Computed values

compound  space group  theory  electrons per atom (filled shells, Bi 6p)  band centre from the Fermi level (filled shells, Bi 6p) [eV]
orthorhombic Sr₅Ge₂Bi₂  Cmce  r²SCAN+rVV10  4.8  -1.29